excess Rh atom in non-crystalline CaMgSi2O6, charge 0, mean over cells' lowest sites by r2SCAN+rVV10 on r2SCAN geometries (remark: not checked against measurements; a learned potential made the glass) => solution energy relative to bulk Rh 2.87 eV, incorporation energy relative to an isolated Rh atom -2.91 eV
amorphous indium gallium zinc oxide with an atomic ratio of In:Ga:Zn = 2:3:1, In atom (bonded to 5 O; to 6 O without the defect; 2.46 Å from the defect) at an O vacancy (charge +2; the missing O was bonded to 2 In and 2 Ga; nearest metals Ga at 2.4 Å, In at 2.5 Å, Ga at 2.6 Å, In at 2.9 Å and In at 3.6 Å) by LAK on r2SCAN geometries (remark: such values missed their lab check, which had only other elements; a learned potential made the glass) => indium-115 quadrupolar coupling C_Q 180 MHz
single Mg atom adsorbed at an A-type, square-microfaceted step of Pd(111) by PBEsol (remark: the same calculation in r2SCAN+rVV10 missed its lab check on barriers) => upper-terrace surface diffusion activation energy, hop mechanism 0.079 eV, E_a for hopping along the step foot 0.319 eV, step-descent barrier by hopping, from the upper step edge 0.531 eV, Ehrlich–Schwöbel barrier via hopping (saddle-point energy at the step minus that on the terrace) 0.552 eV, exchange barrier for interlayer transport down the step, measured from the upper-edge site 0.534 eV, excess energy of the exchange-descent transition state over the terrace-diffusion transition state 0.555 eV
elementary step SiH3N(CH3)2* → N(CH3)2* + SiH3* on the Si-terminated tetragonal MoSi2(112) slab bearing 8.1 Cl per nm², 1.24 nm² cell by harmonic transition-state theory on r2SCAN+rVV10//rev-vdW-DF2 (remark: the same calculation in rev-vdW-DF2 missed its lab check on clean surfaces' barriers; the surface itself rearranges; the layer has a lower arrangement that the search missed; the layer rearranges into a higher form than its reference, and a lower one may exist; may include a further rebuilding of the surface; may be too fast, as any rise to the separated fragments isn't counted) => log10(k_1/s⁻¹), forward step, T = 200 °C -26.2, log10(k_1/s⁻¹), forward step, T = 300 °C -19.8, log10(k_1/s⁻¹), forward step, T = 400 °C -15.3
elementary step Rh(CH3C(O)CHC(CH2)O)(ads) → Rh(ads) + CH3C(O)CHC(CH2)O(ads) on the Rh(100) surface by harmonic transition-state theory on optB88-vdW//rev-vdW-DF2 (remark: the same calculation in rev-vdW-DF2 missed its lab check on barriers; the barrier may be too low, as DFT didn't follow the whole path; an earlier saddle may be higher) => log10(k_1/s⁻¹), forward step, T = 200 °C 2.5, log10(k_1/s⁻¹), forward step, T = 300 °C 4.2, log10(k_1/s⁻¹), forward step, T = 400 °C 5.5, log10 of the reverse reaction rate per site in s⁻¹ at unit coverages and 300 °C 5.4
zinc-blende ZnS in F-43m, Sc_Zn defect, net spin 0 μB at charge +1 and 1 μB at charge 0 by HISS (remark: such values missed their lab check) => E_rel (q = +1, from the q = 0 geometry) 0.41 eV, S (q = +1, from the q = 0 geometry) 12, ħΩ (charge +1, +1/0 configuration coordinate) 32 meV, E_rel (q = 0, from the q = +1 geometry) 0.40 eV, S (q = 0, from the q = +1 geometry) 12, ħΩ (charge 0, +1/0 configuration coordinate) 31 meV
V_O–F complex near the a-ZrO2/a-Al2O3 interface, 0.1 Å into the amorphous Al2O3 from interface 1 by TASK (remark: one site in one model; one charge is only metastable; the glass itself may hold the carrier; involves a charge at which the stack's own anions bond to each other; the same calculation in HSE06 missed its lab check) => defect level (+3/+2) above E_V of a-ZrO2 -0.77 eV
amorphous indium gallium zinc oxide with an atomic ratio of In:Ga:Zn = 1:3:6, Ga atom (bonded to 5 O; to 4 O without the defect; 3.37 Å from the defect) at interstitial H (charge -1; as H on metal; nearest metals Zn at 1.7 Å, Ga at 1.9 Å, Ga at 2.8 Å, In at 2.8 Å and Zn at 2.9 Å) by r2SCAN (remark: not checked against measurements; a learned potential made the glass; usually not the lowest form at this charge; without the cell's charged background, about 0.2 eV higher per unit of positive charge; with the core hole its sign may differ) => initial-state Ga 1s core-level binding energy shift relative to the Ga average in the defect-free film -0.16 eV, Ga 1s binding energy shift in the initial-state approximation, relative to the same atom without the defect 0.02 eV
amorphous indium-zinc oxide (1:3 In:Zn), Zn atom (neighbours O at 1.92, 2.02 and 2.03 Å; H at 1.64 Å; nearest metal Zn at 2.74 Å; 1.64 Å from the defect) at interstitial H (charge -1; as H on metal; nearest metals Zn at 1.6 Å, Zn at 1.7 Å, Zn at 2.7 Å, In at 2.9 Å and Zn at 3.2 Å) by r2SCAN (remark: not checked against measurements; a learned potential made the glass; usually not the lowest form at this charge; includes a lasting rearrangement of the glass; without the cell's charged background, about 0.2 eV higher per unit of positive charge; with the core hole its sign may differ) => initial-state Zn 1s core-level binding energy shift relative to the Zn average in the defect-free film 0.50 eV, Zn 1s binding energy shift in the initial-state approximation, relative to the same atom without the defect 0.11 eV
amorphous In2O3 (a-In2O3), In atom (bonded to 5 O; 3.99 Å from the defect) at an O vacancy with one H 2.5 Å away (charge -1; as H on metal; the missing O was bonded to 3 In; the metals nearest to the vacant site are In at 1.7 Å, In at 2.0 Å, In at 2.5 Å, In at 3.3 Å and In at 4.0 Å) by r2SCAN (remark: such values missed their lab check, which had only other elements; a learned potential made the glass; it may ionize in a larger cell; metals trap two of the electrons, and in HSE06 such forms are almost never as stable as charge +1) => indium-115 quadrupolar coupling C_Q 117 MHz, electric field gradient asymmetry parameter 0.63
Si-N bond scission by aqueous H3PO4 in SiF3-NHSiH3 (a model cluster for Si3N4), 4 further explicit waters, etchant at 1 mol/L, associative path by r2SCAN-D4/SMD//B3LYP-D4 (remark: this method missed its lab check) => G_rel of the 4th intermediate (adduct, 25 °C, separated reactants as reference) -34.6 kJ mol⁻¹, Gibbs energy change from the separated reactants to the fifth transition state (Si–N bond rupture) at 25 °C 0.8 kJ mol⁻¹, ΔG_PC relative to isolated reactants (T = 25 °C) -49.6 kJ mol⁻¹
chlorinated alpha-Al2O3(0001), terminal Cl at 5.1 per nm² and bridging OH at 5.1 per nm², reaction O-H* + TiCl4 → O-TiCl3* + HCl (first ligand exchange), 1.37 nm² cell by RPBE//r2SCAN+rVV10 (remark: r2SCAN+rVV10 missed its lab check on barriers) => activation energy from the adsorbed state 3.04 eV, energy of the transition state with respect to the infinitely separated reactants 3.16 eV, reverse reaction barrier, measured from an intermediate 0.33 eV, overall kinetic barrier (largest E_later − E_earlier over all pairs of states, counting desorption) 3.16 eV
rutile (titania), Tc_Ti defect, net spin 3 μB at charge -2 and 4 μB at charge -3 by HSE06 (remark: depends on the cell's size) => charge-state transition level (−3/−2) referenced to the VBM 3.06 eV, charge-state transition level (−3/−2) under the CBM 0.36 eV
one H atom on free-standing monolayer h-BN with a vacancy cluster of one B and its three nearest neighbours by rev-vdW-DF2 on r2SCAN+rVV10 geometries (remark: barely checked against measurements) => binding energy E_b at the lowest-energy site (with respect to the isolated atom, positive for binding) 1.68 eV, deepest-site energy referenced to half the gas-phase H2 energy, negative if favorable 0.74 eV, deepest-site energy with respect to the adsorbed atom on the undefected layer -1.61 eV
dinickel silicide in Pnma, Bi diffusion via vacancies, starting from Bi on Ni's site and a vacancy of Ni, whose lowest pair has Bi moved to Si's site, axes b < a < c by optB86b-vdW on r2SCAN geometries (remark: not checked against measurements; the host rearranges differently round the pair and the lone vacancy) => solute–vacancy binding energy (positive = attractive) 1.21 eV
the reaction SiH3Cl* → SiH2Cl* + H* on Si-terminated tetragonal WSi2(112) precovered with 6.4 Br per nm², 1.24 nm² cell by harmonic transition-state theory on r2SCAN+rVV10//rev-vdW-DF2 (remark: the same calculation in rev-vdW-DF2 missed its lab check on clean surfaces' barriers; the surface itself rearranges; the layer has a lower arrangement that the search missed; the layer rearranges into a higher form than its reference, and a lower one may exist) => log10(k_1/s⁻¹), forward step, T = 200 °C -0.3, log10(k_1/s⁻¹), forward step, T = 300 °C 1.8, log10(k_1/s⁻¹), forward step, T = 400 °C 3.4